Crystal  Functional  Remark  Thermochemical threshold energy at 0 K [eV]
the gas-phase ion-pair formation e⁻ + Te(CF3)Cl → Te(CF3)⁺ + Cl⁻ + e⁻  B2GP-PLYP-D3(BJ)//ωB97X-D3(BJ)  not checked against measurements  8.18